crystal & symmetry & system & functional & remark & result & measured \\
\hline
CsCl-type ScAg & - & (110) slab, 9.6 Å film & r2SCAN+rVV10 & - & WF 3.8 eV & - \\
Sc2InN3 & P-3m1 & Mg substituting for In, 1 in 6 & PBEsol & - & unit-cell edge length a 3.210 Å; c 15.52 Å; average distance from the impurity site to the 6 nearest atoms 2.282 Å; volumetric strain based on volume per atom -0.948 % & - \\
Ge2N2O & Cmc21 & (010) surface, 8.8 Å film & PBE & - & ionization potential (IP) 6.6 eV & - \\
stishovite (SiO2) & P42/mnm & (110) surface, 8.9 Å film & PBE & doubtful: it includes the strain energy of another functional's geometry & γ$_{surf}$ 1.2 J m-2 & SiO2 (phase not stated): mean surface energy = 0.3 J/m² \\
Nb$_2$Mn & P$\bar{3}$m1 & - & SevenNet-0 (machine-learned potential) & - & elastic constant C$_{44}$ 31.53 GPa; Hill-averaged Poisson ratio 0.414; isotropic aggregate V$_P$ 4.775 km s⁻¹; transverse acoustic velocity v$_T$ in polycrystalline form 1.825 km s⁻¹; Debye temperature from elastic constants 243.6 K & - \\
α-cadmium sulphate & - & (100) slab, 6.6 Å film & PBE & - & γ$_{surf}$ 0.3 J m-2 & - \\
antifluorite Li2Se & Fm-3m & (110) surface, 17.0 Å film & MS2 & - & theoretical band gap 3.6 eV & - \\
InGaSeTe & P$\bar{6}$m2 & Si on the Ga site, under -0.5% of biaxial strain in the (0001) plane (on the ordered crystal's own axes), 1 in 8 & PBEsol+D3 & doubtful & M$_{tot}$ per cell 0.114 μ_B; maximum local spin moment 0.022 μ_B & - \\
SrAg$_4$Sb$_2$ & R$\bar{3}$m & (10$\bar{1}$0) slab, 6.8 Å film & PBEsol & - & theoretical band gap 0.0 eV & - \\
vanadium aluminum carbide MAX phase & - & Mo on the vanadium site, 1 in 16 & RPBE & doubtful: it includes the strain energy of another functional's geometry & energy of substitution 0.5 eV & - \\
MgZnSe2 & R-3m & - & MACE-MPA-0 (machine-learned potential) & - & lowest q = 0 optical phonon frequency ν$_{opt}$ (minus sign if imaginary) 67.72 1/cm & - \\
nickel cobalt sulfide & I4$_1$/amd & neutral S-on-Ni antisite defect, 28-atom cell & LDA & - & density of states N(E) averaged over approximately E$_F$ ± 0.4 eV 0.546 states/eV per atom & - \\
Al2 Ga1 In1 O6 & No. 146 & Sn on the In site (Sn_In), 1 in 4 & PBEsol & - & theoretical maximum bandgap in the neighbourhood of the Fermi energy 2.665 eV; theoretical occupied-unoccupied gap 0.000 eV & - \\
strontium chloride & Pnnm & (100) slab, 6.6 Å film & r2SCAN+D3(BJ)-ATM & - & γ$_{surf}$ 0.4 J m-2 & - \\
NbVN2 & P3m1 & (11-20) surface, 6.1 Å film & PBE & - & E$_{vac}$ − E$_{CBM}$ 4.0 eV & - \\
PbZnTe$_2$ & P6$_3$mc & 2D slab, 3 layers & PBE+D3(BJ) & doubtful & ionization potential (IP) 4.8 eV & - \\
silicon & - & neutral Li interstitial defect, 32-atom cell, from the pure elements & PET-OMat-S (machine-learned potential) & - & ΔE$_f$ 0.3 eV & - \\
Hf$_3$C$_2$N & I4/mmm & Nb on the Hf site (next to 2 C and 4 N), 1 in 15 & MACE-MPA-0 (machine-learned potential) & - & energy of substitution 1.6 eV & - \\
BaCP$_2$ & R$\bar{3}$m & (10$\bar{1}$0) slab, 9.0 Å film & HSE06@PBE & - & ionization potential (IP) 4.8 eV & - \\
C & - & Li substituting for C in a sheet, 1.39% Li & PBE & doubtful: the moment doesn't fit the electron count, so bands are partly filled on this k-mesh & M$_{tot}$ per cell 2 μ_B; maximum local spin moment 0.205 μ_B & - \\
K$_2$PdBr$_3$Cl & Amm2 & - & PBEsol & - & mass per unit volume 3.427 g/cm^3; average distance from each atom to its closest neighbor 2.619 Å; unit-cell edge length a 4.242 Å; unit-cell edge length b 10.01 Å; c 10.49 Å; mean shortest distance from Cl to any other atom 2.311 Å & - \\
PbFCl & Pmmn & under -2% of biaxial strain in the (100) plane & PBEsol & - & unit-cell edge length a 3.987 Å; unit-cell edge length b 4.157 Å; c 7.050 Å & - \\
ScHfCo2 & Fm-3m & (110) surface, 6.7 Å film & PET-OMat-S (machine-learned potential) & - & γ$_{surf}$ 1.7 J m-2 & - \\
Fe2Si & P-3m1 & (10-10) surface, 10.2 Å film & PBE & - & net magnetization 1.0 μB per atom & - \\